First-principles data

Formula	Symmetry	Theory	Strong-absorption edge at α = 10 × 10⁴ cm⁻¹ [eV]	Reflectance at 589 nm [%]	RI at 589 nm	Extinction coefficient at 589 nm	RI at 193 nm	Extinction coefficient at 193 nm	experiment
beta-zinc pyrovanadate	-	mBJ	2.911	16.62	2.377	0.000	1.873	1.317	-
SrPbTi6O14	Pm	HSE06	4.458	15.82	2.321	0.000	2.073	1.354	-
monoclinic AgNa₅As₂	C2/m	M06-HF	5.486	13.12	2.136	0.000	2.913	1.294	-
triclinic Ti₂Ag₃LiK₄S₈	P1	PBEsol	2.021	24.74	2.852	0.567	1.912	1.279	-
PbCdSnSe3	C2	r2SCANh	1.718	45.66	4.888	1.146	1.167	1.715	-
orthorhombic Y₂ZnGeN₄	Fmm2	PBEsol	2.840	25.98	3.076	0.100	1.933	1.648	-
rutile stannic oxide	-	TPSS	3.358	14.45	2.214	0.152	2.327	0.729	refractive index 2 (at 589 nm)
monoclinic CaAl₂O₄ (calcium monoaluminate)	P2₁/m	PBEsol	5.830	9.056	1.861	0.000	2.257	0.288	CaAl2O4 (P21/c): refractive index 1.643 (at 589 nm)
monoclinic HgPH₃	P2₁/m	HSE06	2.935	17.41	2.432	0.000	1.343	1.093	-
monoclinic Si₂PN	P2/m	r2SCAN0	3.023	23.92	2.914	0.040	2.726	1.476	-
BiInO3	Pna21	r2SCAN-L	3.365	19.32	2.569	0.000	1.871	1.493	-
monoclinic Zn₄Cd₂S₃Se₃	Cm	PBEsol	2.770	23.84	2.877	0.279	1.896	2.029	-
cubic Sb₄SiS₈	F4̄3m	TPSSh	2.432	32.83	3.683	0.043	1.623	2.022	-
orthorhombic Sb₄SiSe₄S₄	Imm2	r²SCAN	1.840	37.74	4.102	0.571	1.259	1.772	-
rhombohedral MgSbSe₃	R3̄	r2SCAN+rVV10	1.829	35.02	3.600	1.001	2.074	1.994	-
monoclinic RhRb₃CsO₄	Cm	M06-SX	3.702	10.67	1.970	0.000	1.891	0.241	-
triclinic Ga₃Al₃N₅P	P1	B1WC	4.602	16.98	2.402	0.000	2.931	1.221	-
tetragonal SnZn₂S₄	P4̄2m	r²SCAN	3.000	20.34	2.634	0.143	2.300	1.802	-
FeSi-type osmium monosilicide	-	GW (G0W0 from PBEsol)	1.368	44.71	4.808	1.024	3.443	2.041	-
orthorhombic ordered Zr₀.₅Ti₀.₅O₂	Pmc2₁	LDA	3.340	19.33	2.569	0.000	2.362	1.246	Zr0.5Ti0.5O2 (Pbcn): refractive index 2.2 (film, at 500 nm)
orthorhombic K₂TlCsS₂	Pmn2₁	r²SCAN	2.689	18.34	2.498	0.000	1.448	0.881	-
MgGa2GeN4	Pmm2	HSE06	4.722	14.08	2.201	0.000	2.669	0.505	-
orthorhombic CuYSrSTe₂	Cmcm	B3LYP	3.366	24.03	2.923	0.002	2.353	1.917	-
trigonal AlGeS₃	P3̄1m	r2SCAN+D3(BJ)	2.894	24.33	2.947	0.007	2.715	1.884	-
Sn2SeS	Pm	rev-vdW-DF2	1.191	54.92	4.465	3.123	1.030	1.901	-
ZrMoWO8	Cc	SCAN	3.787	16.63	2.377	0.000	2.068	1.284	-
cubic OsGe	P2₁3	HSEsol	1.411	48.77	5.295	1.310	3.216	2.471	-
monoclinic BaAl₂O₄ (barium monoaluminate)	P2₁/m	DD-r2SCANH	7.484	7.280	1.739	0.000	1.950	0.006	BaAl2O4 (P63): refractive index 1.683 (at 589 nm)
monoclinic Al₂Ga₄BiScN₈	Pm	HSE06	2.582	19.92	2.612	0.001	3.087	1.264	-
Mg2Cd2HgSSe4	Pm	r²SCAN	2.655	20.87	2.636	0.323	2.135	1.624	-
monoclinic Sb₂SSe₂	C2/m	PBE0	1.815	48.43	5.389	0.990	0.699	2.177	-
triclinic ordered AgBTe₀.₅Se₁.₅	P1	HSE06	3.007	26.95	3.159	0.000	2.051	2.038	-